Calculated properties

[r²SCAN] Pr2GeS [P4/mmm, No. 123] (remark: 4f levels left out): calculated electronic band gap = 0.00 eV
[HSE] AgHgS [P21/c]: calculated electronic band gap = 1.71 eV